an O vacancy with added H near the interface of orthorhombic Hf0.5Zr0.5O2(100) on amorphous SiO2 (in orthorhombic Hf0.5Zr0.5O2, 0.7 Å from interface 1) was studied in HSE06 hybrid DFT (remark: one site in one model; this method missed its lab check), where its transition level above valence band of orthorhombic Hf0.5Zr0.5O2 (+1/0) equals 5.24 eV.